## trigonal RbNiO6I (P312, no. 149), at 6 GPa
HSE06 hybrid DFT results
remark: doubtful: two programs disagree under PBEsol
extinction coefficient at 589 nm: 0.000
refractive index at 193 nm: 1.858
extinction coefficient at 193 nm: 1.064

## tetragonal tantalum phosphide (I41md, no. 109), -3% biaxial strain in the (100) plane
r2SCAN meta-GGA results
remark: doubtful: two programs disagree under PBEsol
extinction coefficient at 589 nm: 2.426

## monoclinic SnCdSSe (P2/m, no. 10), -2.4% biaxial strain in the (001) plane
DFT (PBEsol) results
remark: doubtful
extinction coefficient at 589 nm: 1.877

## chalcopyrite AgGaSe2 (I-42d)
DFT (PBEsol) results
remark: doubtful: two programs disagree under PBEsol
extinction coefficient at 589 nm: 1.037